Computed values

compound & space group & lab value & functional & remark & result \\
\hline
Bi₂SeS₂ & P2₁/m & - & r2SCAN+D4 & - & density 6.39 g/cm³; energy above competing phases 27 meV/atom \\
K2NiF4-type CaNdAlO₄ & I4mm & CaNdAlO4 (K2NiF4 type, I4/mmm): density 5.52 g/cm³ & HSE06 hybrid DFT & - & density 5.59 g/cm³; energy above competing phases 10 meV/atom \\
iron(III) oxide (Fe₂O₃) & Pnnm & Fe2O3 (α, R-3c): formation enthalpy -824.2 kJ/mol, or -1.708 eV/atom (298 K) & HSE06 hybrid DFT & - & formation energy -1.7 eV/atom \\
Y₃TaN₄(201) slab & Cmmm & - & r2SCAN meta-GGA & - & adsorption energy of whole N2 in r2SCAN -0.46 eV \\
rubidium lead bromide (RbPbBr₃) & Cmcm & - & r2SCAN+rVV10 & - & net magnetic moment 0.0 μB/atom \\
NaCd₃O₄ & Cmmm & - & r2SCAN meta-GGA & - & bulk modulus 118 GPa \\
YGa₈Al₇As₁₆(321) slab & I4̄2m & - & r2SCAN meta-GGA & perhaps lowered by a distortion & surface energy 0.9 J/m2 \\
K₆PdI₄(123̄2) slab & R3̄c & - & r2SCAN+rVV10 & - & surface energy 0.2 J/m2 \\